First-principles data

initially bare Ag(111), after adsorbing 3.5 Cl per nm², 0.86 nm² cell by r2SCAN+rVV10 (remark: from a provisional projection) → pre-modification mean ICOHP of the Ag-Ag back bonds that survive, at surface Ag that becomes bonded to 1 added Cl -0.62 eV, ⟨ICOHP⟩ of intact Ag–Ag backbonds, after modification, surface Ag with 1 added Cl -0.59 eV